[r2SCAN+D3(BJ)+SOC] intermetallic V2MoAu (space group P4/mmm): average volume per atom = 14.5 A^3/atom
[HSE06 hybrid DFT] AgBO2 (space group C2/c), (001) face, 11.4 Å thick film: γ_surf = 0.54 J m⁻²